Computed values

rVV10 gives C6H4BrNO in P21, monoclinic (remark: doubtful) a mean electron effective mass of 2.80 m_e.